First-principles data

compound & symmetry & functional & remark & mixing enthalpy (reference states: Bi and Sb, both in space group R-3m) [meV per atom] \\
\hline
Bi$_{7}$Sb & R3m & DFT (LDA) & doubtful: it includes the strain energy of another functional's geometry & 2.809 \\
bismuth antimonide (BiSb) & R3m & DFT (r2SCAN) & - & -11.64 \\